First-principles data

WC run on BaHBrCl [Pm], (001) biaxial strain, ε = -1% finished: total energy per atom referenced to zero strain = 0.744 meV per atom, mean in-plane stress (negative in compression) = -0.411 GPa
PET-MAD-S 1.6 (machine-learned potential) run on PtTe2 [P-3m1], +1.5% shear strain between [1-100] and [11-20] finished: total energy per atom referenced to zero strain = 0.676 meV per atom, shear stress = 0.559 GPa
DFT-PBEsol run on barium aluminum tantalum oxide (Ba2AlTaO6) [Fm-3m], uniaxial strain ∥ [001]: +1.5% finished: total energy per atom referenced to zero strain = 1.521 meV per atom, uniaxial stress (+ tensile, − compressive) = 2.686 GPa
DFT-PBEsol run on Mg2ScTaO6 [R3], +1.5% biaxial strain in the (0001) plane finished: total energy per atom referenced to zero strain = 5.236 meV per atom, mean in-plane stress (negative in compression) = 5.034 GPa